r²SCAN run on Zr2CN in R-3m, (11-20) surface plane, 8.2 Å thick film finished: work function = 2.9 eV